Simulation summary

r2SCAN predicts that the (10-10) surface of Mg4CdSe5 in P3m1 has a surface energy of 0.5 J m⁻². r²SCAN+rVV10 gives hexagonal ScMnSi in P-62m, #189 a density of 4.34 g/cm^3, an energy above the lowest-energy combination of other phases of 8 meV/atom, a cohesive energy Ec of 4.85 eV atom⁻¹ and a total DOS at the Fermi energy of 0.56 per eV per atom. Experiment gives ScMnSi (P-62m) a density of 4.44 g/cm³ (Fe2P type, X-ray density, X-ray diffraction). HSE06, on the structure from r²SCANh, of the electrons alone, at long wavelengths gives β-niobium oxynitride a refractive index n (HSE06) of 2.888 and a birefringence Δn calculated with HSE06 of 0.282. r2SCAN gives tetragonal barium yttrium tantalate a LTC in the direction of easiest heat flow at 300 K from the phonon Boltzmann equation at the r2SCAN level of 2.20 W/m-K.